DFT results

r2SCAN predicts that Pb at the Ga position in zinc-blende GaAs (defect charge of +1) has a distance between Pb and its 4 nearest As neighbours of 2.67 Å and a force constant k of the Pb–As stretch (4 nearest As atoms) of 6.4 eV/Å².